Y$_2$In$_2$S (yttrium indium sulfide) [#166], +2% biaxial strain in the (0001) plane, other dimensions held
functional: PET-MAD-S 1.6 (machine-learned potential)
remark: without LO-TO splitting
highest zone-center phonon: 298 cm-1

CaAl2C2 [P-3m1]
functional: optPBE-vdW
remark: without LO-TO splitting
highest zone-center phonon: 580 cm-1